Computed values

Formula & Symmetry & System & Theory & Calculated VBM–CBM gap [eV] \\
\hline
cesium strontium fluoride (CsSrF3) & No. 167 & - & GW (G0W0 from PBEsol) & 9.60 \\
CsRbSi2H4 & No. 1 & - & DFT (PBEsol) & 2.16 \\
WTi3Si4 & No. 25 & - & vdW-DF3-opt2 & 0.00 \\
SrRu2Ga3 & No. 191 & keeping the CaRu2Ga3 lattice & DFT (r2SCAN) & 0.00 \\